{"compound": "monoclinic Al5Sb2PAs2", "space_group": "Cm, monoclinic", "method": "BLYP+D3(BJ)", "remark": "doubtful: it includes the strain energy of another functional's geometry", "energy of mixing from Al5P3As2 and Al5Sb3As2 in the Imm2 structure [meV/atom]": 20.49}